First-principles data

Calculations on Ti2SSeTe2 in P3m1 with HSE06+D3(BJ) yield a formation energy per atom of -1.12 eV/atom.
With r2SCAN+D3(BJ), we obtain for rhombohedral RaSnF6 in R-3, rhombohedral a volume of 15.2 A^3/atom.